{"compound": "LaRu2YZn", "space_group": "Cm, #8", "method": "HSE06", "average DOS within approximately ±0.4 eV of the Fermi level [states/eV per atom]": 0.465}
{"compound": "Pt3Se4", "space_group": "I41/amd, #141", "system": "Cu(Pt) defect (6-fold site), 1 in 12", "method": "HISS", "average DOS within approximately ±0.4 eV of the Fermi level [states/eV per atom]": 0.266}